Calculated properties

rhombohedral BiCr3B4O12 (R32) | r²SCAN+U | single-crystal elastic constant C11: 377 GPa | single-crystal elastic constant C12: 171 GPa | single-crystal elastic constant C13: 118 GPa | single-crystal elastic constant C33: 218 GPa | single-crystal elastic constant C44: 72.6 GPa | single-crystal elastic constant C14: 36.8 GPa
monoclinic C6H10Cl2Cu2N2O2 (C2/c) | r²SCAN+rVV10 (remark: elastically unstable) | single-crystal elastic constant C11: 36.3 GPa | single-crystal elastic constant C12: 13.3 GPa | single-crystal elastic constant C13: 12.3 GPa | single-crystal elastic constant C22: 23.0 GPa | single-crystal elastic constant C23: 4.5 GPa | single-crystal elastic constant C33: 27.4 GPa
hexagonal MnMg4B10 (P6/mmm) | r2SCAN meta-GGA | single-crystal elastic constant C11: 455 GPa | single-crystal elastic constant C12: 82.4 GPa | single-crystal elastic constant C13: 21.1 GPa | single-crystal elastic constant C33: 316 GPa | single-crystal elastic constant C44: 75.5 GPa
monoclinic SnSrS2 (P21/c) | r²SCAN+rVV10 | single-crystal elastic constant C46: -1.5 GPa